{"compound": "Si at a (11-23)[1-100] STGB in hcp Ru", "system": "GB solute coverage = 1.21 atoms nm⁻²", "method": "r2SCAN", "remark": "this method missed its lab check", "segregation energy from its most stable site in bulk Ru (negative if bound) (most stable site) [eV]": -1.02}